First-principles data

Crystal	Symmetry	System	Method	Workfunction [eV]
PtCu<sub>2</sub>Al	F-43m	(110)-oriented surface, 8.4 Å film	HSE12s	4.8
Sr<sub>5</sub>AgZn<sub>4</sub>	P4/mmm	(101)-oriented surface, 11.2 Å film	optPBE-vdW	3.2